Formula	System	Functional	Remark	Position of the 0/-1 charge transition level relative to the valence-band maximum of 4H-SiC [eV]	Position of the 0/-2 charge transition level relative to the valence-band maximum of 4H-SiC [eV]
P_C with additional H in the near-interface region of SiO₂/4H-SiC(112̄0)	2.1 Å into the 4H-SiC from interface 1	r2SCAN	one site in one model; one charge is only metastable; the same calculation in HSE06 missed its lab check	3.51	2.98